Computed values

vdW-DF2 predicts that a neutral copper monovacancy in NiCuSn<sub>2</sub> (space group Pmma) (32-atom supercell, elemental reference states) (remark: doubtful: it includes the strain energy of another functional's geometry) has an E<sub>form</sub> of -0.13 eV.